First-principles data

r2SCAN+rVV10 predicts that the etch step (*O)3SiF + CH3F(g) → (*O)2SiF2 + *OCH3 (CH3F breaking the Si-O back bond) on amorphous SiO2 with 4.1 F per nm² (at the Si that starts bonded to F at 1.56, O at 1.61, O at 1.62 and O at 1.64 Å, whose 1.61 Å bond breaks, 1.45 nm² cell) (remark: not checked against measurements; one patch of a glass that a learned potential made; one site of one small amorphous model; the surface is metastable, as it has a lower form) has an adsorption energy before reaction (negative if bound) of -0.35 eV and a reaction energy (from the separated reactants to the product, at the best site found) of -1.35 eV.